Task: estimate the RPBE result for Al diffusion along the Σ9 (221)[1-10] symmetric tilt grain boundary in fcc Cu (remark: the same calculation in r2SCAN missed its lab check).
Answer: segregation energy from its most stable site in bulk Cu (negative if bound) -0.01 eV

Task: estimate the RPBE result for H interface diffusion at the Cu(111) ∥ TaN(0001) CSL interface (WC-type TaN, Ta termination) (domain-matched at 4:3 surface unit cells, 30° twist, TaN carrying strains of -0.6% and -0.6%) (remark: the same calculation in r2SCAN missed its lab check; an idealized interface).
Answer: segregation energy from its most stable site in bulk Cu (negative if bound) -0.66 eV